DFT results

Task: estimate the r²SCAN+rVV10 result for TaSn2PtS8 [P2/m].
Answer: formation energy -0.66 eV per atom

Q: What does LAK give for Ag1 Cl4 [#12] (remark: doubtful: it includes the strain energy of another functional's geometry)?
A: The formation energy is -0.38 eV per atom.

Q: What does PBEsol give for BaVO2H [P4/mmm]?
A: The formation energy is -1.97 eV per atom.

Q: What does LDA give for Y5Cu4Al [P4/mmm] (remark: doubtful: it includes the strain energy of another functional's geometry)?
A: The formation energy is -0.24 eV per atom.

In the lab, Zr2Si (tetragonal, I4/mcm) shows a formation enthalpy of -208.5 kJ/mol.
Q: What does PBEsol give for Zr2Si [P4/nmm]?
A: The formation energy is -0.74 eV per atom.

Task: estimate the PET-OMat-S (machine-learned potential) result for Co2 Sn4 Y3 [#174].
Answer: formation energy -0.53 eV per atom

Q: What does optB88-vdW give for Al1 Ta2 V3 [#123] (remark: doubtful: it includes the strain energy of another functional's geometry)?
A: The formation energy is -0.07 eV per atom.

Q: What does LAK give for ordered Sr0.5Ca0.5B2C2 [#124] (remark: doubtful: it includes the strain energy of another functional's geometry)?
A: The formation energy is -0.41 eV per atom.

Task: estimate the WC result for Cd1 Hg3 S7 Zn3 [#160] (remark: doubtful: it includes the strain energy of another functional's geometry).
Answer: formation energy -0.50 eV per atom

Task: estimate the LDA result for L12 ScGa3 [#221].
Answer: formation energy -0.57 eV per atom

Q: What does HSE06 give for B4BiAsSb2 [Amm2] (remark: doubtful: it includes the strain energy of another functional's geometry)?
A: The formation energy is 0.39 eV per atom.

Q: What does r2SCAN give for Al1 Ca1 Ga1 [#194] (remark: doubtful: it relaxed to a cell whose proportions differ from the given one's by over 8%)?
A: The formation energy is -0.44 eV per atom.